* ScAu/c-BN (001) Schottky contact: DFT (r2SCAN) interface energy 2.05 J/m²
* MoSi2/Si (100) Schottky contact, with Se segregation: DFT (r2SCAN) interface energy 1.59 J/m²